Calculated properties

cubic Hg2WMoF6 (space group Fm-3m) was studied in DFT-PBE, where its formation energy equals -1.38 eV atom⁻¹.
Within DFT-PBE, Li2MgBr4 (space group Cmmm) is found to have a formation energy of -1.53 eV atom⁻¹.